Calculated properties

Compound	Functional	Remark	Reaction threshold energy from thermochemistry at 0 K [eV]
the gas-phase dissociative ionization e⁻ + BF(OH)2 → B(OH)2 + F⁺ + 2 e⁻	PBE0-D3(BJ)//ωB97X-D3(BJ)	not checked against measurements	24.46